| formula | space group | case | theory | remark | result |
|---|---|---|---|---|---|
| RhMoNb₁₄ | P4/mmm | substitutional W impurity at the Nb site (site 1 of 5), substituted fraction x = 1/28 | PBEsol | - | density of states N(E) averaged over approximately EF ± 0.4 eV 0.993 states/eV per atom |
| LaRuIrP2 | P4/nmm | neutral H interstitial, 30-atom cell, from the pure elements | MS-PBEl | doubtful: it includes the strain energy of another functional's geometry | E_form 0.59 eV |
| Co₃Ru₃WTi | P4mm | neutral vacant Co site (next to 4 Co, 4 Ru and 4 W), 32-atom host supercell | PBEsol | - | density of states N(E) averaged over approximately EF ± 0.4 eV 1.133 states/eV per atom |
| Sn₂Pb₃Se₄Te | R3m | (112̄0) surface plane, d_slab = 8.6 Å | HSE06 | - | electron affinity 3.44 eV |
| Ag2CdSiSe4 | I-42m | Sb substituting for Cd, 1 in 4 | HSE06 | doubtful | total spin magnetic moment of the cell 0.250 μ_B; maximum site-projected spin moment 0.102 μ_B |
| Sc₂PBi | R3̄m | (112̄0) surface plane, d_slab = 3.8 Å | HSE06 | doubtful: this k-mesh is coarse for a metal | ionization potential 4.92 eV |
| Ni₇Ir₃ | C2/m | neutral H in an interstitial position, 30-atom host supercell | r²SCAN+SOC | - | density of states N(E) averaged over approximately EF ± 0.4 eV 1.473 states/eV per atom |
| Sc2GeTe4 | I-4m2 | (100) surface, 8.7 Å film | r2SCAN | - | ionization potential 4.85 eV |
| HfFeAl5 | P4/mmm | Mo substituting for Fe, 1 in 4 | PBEsol | - | ΔE_sub 1.86 eV |
| BiTl₂AsTe₄ | P2/m | substitutional Ge impurity at the As site, substituted fraction x = 1/4 | HSE06 | - | ΔE_sub 0.05 eV |
| Sn₂HfS₆ | P3̄m1 | neutral Li in an interstitial position, supercell size: 36 atoms, reference: pure elements | r²SCAN+rVV10 | doubtful: it includes the strain energy of another functional's geometry | E_form -1.75 eV |
| hexagonal MgB₂ | - | substitutional Sc impurity at the Mg site, substituted fraction x = 1/24 | r2SCAN | - | ΔE_sub -2.17 eV |
| In₂Ti₄C | I4₁/amd | substitutional Mo impurity at the Ti site (13-fold site), substituted fraction x = 1/16 | r²SCAN+D3(BJ)-ATM | - | ΔE_sub 0.98 eV |
| PdPt₅Se₁₂ | C2/m | substitutional Br impurity at the Se site (site 4 of 4), substituted fraction x = 1/24 | r²SCAN+rVV10+SOC | doubtful: it includes the strain energy of another functional's geometry | ΔE_sub 0.15 eV |
| BaScAu | P4/nmm | (101) surface, 12.1 Å film | AM05 | doubtful: it includes the strain energy of another functional's geometry | E_surf 1.00 J/m² |
| Y2NbFeSi2 | P-4m2 | - | PBEsol | - | density of states N(E) averaged over approximately EF ± 0.4 eV 0.881 states/eV per atom; electron spin polarization in an energy window around EF -1.19 %; maximum site-projected spin moment 1.758 μ_B |